Calculated properties

B1 LaP, (100) slab / r2SCAN meta-GGA (remark: on (100), nearest to La and P) / barrier to splitting adsorbed NH3 in r2SCAN 1.15 eV / barrier to splitting gaseous NH3 in r2SCAN 0.47 eV / energy of NH3's fragments side by side in r2SCAN 0.40 eV / transition-state energy for splitting NH3 in r2SCAN 0.472 eV
Hf₃ZrO (Cm, No. 8), (001) slab / r2SCAN meta-GGA (remark: on the second side of (001), next to Hf) / barrier to splitting adsorbed NH3 in r2SCAN 0.62 eV / energy of NH3's fragments side by side in r2SCAN -2.90 eV / transition-state energy for splitting NH3 in r2SCAN -0.505 eV